First-principles data

compound, symmetry, case, theory, result
Sr2PtAs2, "Immm, No. 71", (011) slab, DFT-r2SCAN, ionization energy 2.9 eV
BiGeTe3, "R-3, No. 148", temperature: 300, r2SCAN+rVV10, r2SCAN BTE lattice thermal conductivity along c at 300 K 0.84 W/(m K)
Zr4TlC3, "R-3m, No. 166", -, G0W0 from r2SCAN, excited-electron lifetime at 2 eV from one-shot GW 9.2 fs; electron IMFP at 2 eV (G0W0) 4.0 nm; electron IMFP at 5 eV (G0W0) 0.7 nm; G0W0 quasiparticle lifetime of holes 2 eV below the Fermi level 13.5 fs; hot-hole inelastic mean free path λh at 2 eV from one-shot GW 4.2 nm
Mg4MnTe4Se, "I-4, No. 82", -, r2SCAN+rVV10, ΔEf -1.0 eV per atom